First-principles data

Compound & Case & Functional & Ta IAO atomic charge [e] & IAO-derived net charge of bound C$_{3}$H$_{2}$O$_{4}$ [e] & IAO-derived net charge of bound C$_{3}$H$_{3}$O$_{4}$ [e] & Mean IAO fragment charge per hydroxido ligand [e] & Maximum hydrogen IAO charge [e] \\
\hline
[Ta(C$_{3}$H$_{2}$O$_{4}$)(C$_{3}$H$_{3}$O$_{4}$)(OH)$_{3}$]⁻ anion in water & distorted octahedral, singlet, ligand bound by 3 carboxyl O, protonated at carboxyl O; ligand, in any protonation state: malonate & ωB97M-V/SMD//B3LYP-D4 with no outer waters & 2.00 & -1.23 & -0.66 & -0.37 & 0.426 \\